Compound  Space group  Theory  Electron effective mass [m₀]
TiTaSbO6  P-31c  r²SCAN  0.96
Na2SrP4O12  P4/nbm  r²SCAN  0.51
Cs3TlTe4  Immm  r2SCAN+rVV10  0.36
CsRbGeBr4  I4mm  r2SCAN+rVV10  0.25
SrInI3  Cmcm  r2SCAN+rVV10  0.57
ordered Hg0.5Zn0.5Se  P-4m2  r2SCAN+rVV10  0.05
C12H18BrNO3  P21  r2SCAN+rVV10  5.40
CrV3O9  C2/c  r2SCAN+U  2.20
CeMgPa2O8  I-4m2  r²SCAN  19.00
aluminate sodalite Ca4Al6WO16  I-43m  r²SCAN  0.58
Rb3Ce2ScSe6  C2/m  r2SCAN+rVV10  1.10
yttrium orthoscandate  Ibca  r²SCAN  0.95
KCrSe2  R-3m  r²SCAN  0.52
TlCaVF6  Imma  r2SCAN+U  41.00
Zn3Fe4Mo6O24  P-1  r2SCAN+U  6.40
potassium lead hexanitronickelate(II)  Fm-3  r2SCAN+U  6.00